With r2SCAN+U+rVV10 shifted to the HSE06 gap, we obtain for Cl2Co2O3Po (P21/m, monoclinic) a refractive index at long wavelengths of 2.06, an electronic permittivity of 4.24, a refractive index at 589 nm of 2.12, a birefringence at long wavelengths of 0.111, a birefringence at 589 nm of 0.126 and a Abbe number of 24.